Simulation summary

Zn4P6N12Se (I-43m, cubic) was studied in r²SCAN, where its dω/dP of the highest-frequency phonon equals 5.4 cm-1/GPa, its Grüneisen parameter γi of the highest-wavenumber mode equals 0.79, its minimum mode Grüneisen parameter for frequencies at or above 50 cm-1 equals -0.22 and its modulus of volume elasticity equals 166 GPa.